With DFT (r2SCAN), we obtain for triclinic Ca₄Ti₄GeSi₃O₂₀ (P1) a Ti 3d electron count per atom (filled states) of 1.9, a titanium 3d band centre (filled states only, valence band top at zero) of -3.05 eV, a Ge 4s electron count per atom (filled states) of 0.5, a germanium 4s band centre (filled states only, valence band top at zero) of -6.90 eV, a Ge 4p electron count per atom (filled states) of 1.0 and a germanium 4p band centre (filled states only, valence band top at zero) of -4.04 eV.

With DFT (r2SCAN), we obtain for rhombohedral Sc-Mg-Au-Zn compound Sc₂MgAu₄Zn (R3̄m) (remark: metallic, and in good metals electrons carry most of the heat) a B/G ratio of 4.37, a longitudinal sound velocity of 3.63 km/s, a sound velocity vT (shear mode) of 1.52 km/s, a Debye-averaged speed of sound of 1.72 km/s, a θD of 196 K and a minimum lattice thermal conductivity κ_min of 0.54 W m-1 K-1.

With r²SCAN+rVV10, we obtain for Ba2CaSb2 (P21/c) an electron band mass of 1.00 m0.

With r²SCAN+rVV10, we obtain for rhombohedral NaRuCl₆ (sodium ruthenium chloride) (R3̄m) an electron band mass of 4.40 m0.

Calculations on orthorhombic BaZn₂As₂ (barium zinc arsenide) (Fddd) with r²SCAN+rVV10 yield a conduction-band density-of-states effective mass of 0.38 m0, a CB effective density of states at 300 K of 6e+18 cm^-3, an energy separation between the two lowest conduction bands of 0.86 eV, a valence-band hole effective mass of 0.47 m0, an effective hole mass for density of states calculations of 0.72 m0 and a NV (300 K) of 1.5e+19 cm^-3.

Calculations on MgCuZn (Imma) with DFT (r2SCAN) yield an average volume per atom of 14.8 Å³/atom.

With DFT (r2SCAN), we obtain for orthorhombic SrF₂ a conduction-band density-of-states effective mass of 0.50 m0, a CB effective density of states at 300 K of 8.8e+18 cm^-3, an energy separation between the two lowest conduction bands of 0.69 eV, a valence-band hole effective mass of 5.0 m0, an effective hole mass for density of states calculations of 6.5 m0 and a NV (300 K) of 4.1e+20 cm^-3.

With r²SCAN+rVV10, we obtain for rhombohedral CuAu₃Te₂ (copper gold telluride) (R3̄m) an E_f of 0.01 eV per atom.

With DFT (r2SCAN), we obtain for tetragonal Ba-Ca-Au-Sn compound Ba₂CaAu₄Sn₃ (P4̄m2) a bare intraband plasma frequency ħω_p of 3.54 eV, a smallest eigenvalue of the unscreened plasma frequency tensor of 2.97 eV, a lowest plasmon energy of 10.75 eV, a solar absorptivity of the opaque material of 45 %, a visible light transmittance of a 10 nm film of 27 % and a spectral width of the indefinite-permittivity range of 0.00 eV.

With r²SCAN+U, we obtain for FeZrTaO6 (P42nm) a Fe 3d electron count per atom (filled states) of 5.6, an iron 3d band centre (filled states only, valence band top at zero) of -5.85 eV, a Zr 4d electron count per atom (filled states) of 1.7, a zirconium 4d band centre (filled states only, valence band top at zero) of -3.47 eV, a Ta 5d electron count per atom (filled states) of 2.3 and a tantalum 5d band centre (filled states only, valence band top at zero) of -3.91 eV.

Calculations on the 99Ru Mössbauer spectrum of tetragonal Sc-Nb-Ru compound ScNbRu₂ (P4/mmm) with DFT (r2SCAN) yield a Ru Mössbauer isomer shift with respect to ruthenium metal of -0.03 mm/s, a ruthenium nuclear quadrupole coupling e²Qq of 0.02 mm/s, a ruthenium electric field gradient (Vzz) of 0.25 ×10²¹ V/m² and a η of the EFG at Ru of 0.00.

Calculations on trigonal PbEu₃I₈ (lead europium iodide) (P3m1) with r²SCAN+rVV10 yield an electron band mass of 0.45 m0.

With DFT (r2SCAN), we obtain for Fe2VGe (Fm-3m) an average Bader volume of Fe of 11.7 Å3, an average Bader volume of V of 9.7 Å3 and an average Bader volume of Ge of 14.3 Å3.

With DFT (r2SCAN), we obtain for monoclinic Ag₂HfF₆ (silver hafnium fluoride) (C2/c) an energy separation ΔE to the next valence band of 0.00 eV.

With hybrid DFT (HSE06), we obtain for MgZnSn2As4 (I-4) a calculated energy band gap of 0.98 eV.

With DFT (r2SCAN), we obtain for hexagonal GaTi₄N₃ (gallium titanium nitride) (P6₃/mmc) a Ga 4s electron count per atom (filled states) of 1.2, a centroid of the occupied Ga 4s PDOS (EF = 0) of -6.38 eV, a Ga 4p electron count per atom (filled states) of 2.3, a centroid of the occupied Ga 4p PDOS (EF = 0) of -3.05 eV, a Ti 3d electron count per atom (filled states) of 2.6 and a centroid of the occupied Ti 3d PDOS (EF = 0) of -3.29 eV.

With DFT (r2SCAN), we obtain for rhombohedral AcAlF₆ (actinium aluminum fluoride) (R3̄m) an Al 3p electron count per atom (filled states) of 0.5, an aluminum 3p band centre (filled states only, valence band top at zero) of -3.39 eV, an Ac 6d electron count per atom (filled states) of 0.8, an actinium 6d band centre (filled states only, valence band top at zero) of -2.80 eV, an Ac 5f electron count per atom (filled states) of 0.3 and an actinium 5f band centre (filled states only, valence band top at zero) of -2.42 eV.

With DFT (r2SCAN), we obtain for orthorhombic Ni-Pd-Ag compound NiPd₄Ag₂ (Cmmm) an E_f of -0.01 eV per atom.

Calculations on orthorhombic La-Rh-Ga compound LaRhGa (Pnma) with DFT (r2SCAN) yield a shear modulus of elasticity of 33.5 GPa, an elastic modulus of 89.2 GPa, a Poisson's ratio σ of 0.33, a calculated density of 8.28 g/cm3, a bulk modulus B of 88.9 GPa and a universal elastic anisotropy index of 0.27.

Calculations on La3Ag4Au2 (C2/m) with DFT (r2SCAN) yield an E_f of -0.51 eV per atom.

With DFT (r2SCAN), we obtain for orthorhombic Y-Au-Zn compound YAu₂Zn (Pnma) a ρλ along the worst axis of 25.7 ×10⁻¹⁶ Ω m².

Calculations on EuHg3 (P63/mmc) with DFT (r2SCAN) yield a calculated Eg^SOC of 0.00 eV.

With DFT (r2SCAN), we obtain for tetragonal YNiBC (P4/nmm) a ρλ along the worst axis of 26.4 ×10⁻¹⁶ Ω m².

Calculations on LaGd(PO4)2 (I-4m2) with DFT (r2SCAN) yield an average volume per atom of 13.1 Å³/atom.